Simulation summary

compound & space group & system & functional & calculated widest DOS gap near the Fermi level E$_F$ [eV] & calculated electronic gap between occupied and empty levels [eV] \\
\hline
GeSi5N8 & I-4 & neutral N vacancy (next to 1 Ge and 2 Si), 28-atom cell & DFT (LDA) & 1.395 & 0.000 \\
WMoSe$_3$Te & #156 & - & hybrid DFT (HSE06) & 1.125 & 1.125 \\